We ran HSE06+D3 on Cu₂LaLiSe₃ (space group Pnma, No. 62) and found that its net moment is 0.0 μB/atom.
When Zr3NiPt2 (space group Cmcm) is calculated with DFT-r2SCAN, the net moment is 0.0 μB/atom.
When MoPb₄Sn₁₁Te₁₆ (space group I4/mmm, No. 139) is calculated with r2SCAN+rVV10 (remark: the magnetic order is undecided), the net moment is 0.1 μB/atom.
When Ca4SnSe2S3 (space group Cmcm) is calculated with DFT-r2SCAN, the net moment is 0.0 μB/atom.